methylated amorphous SiO2 (a model of SiOCH), with 2.8 Si-CH3 and 1.4 OH per nm², carrying the product of O-H* + Ru(C6H6)(chd) → O-Ru(C6H6)(chd·H)*, H2 adsorbed, 1.45 nm² cell by transition-state theory on r2SCAN+rVV10 (remark: not checked against measurements; one patch of a glass that a learned potential made; the slab may have a lower form) → log10 of the molecular desorption rate constant in s⁻¹ at 350 °C 13.0, log10 of the molecular desorption rate constant in s⁻¹ at 450 °C 13.0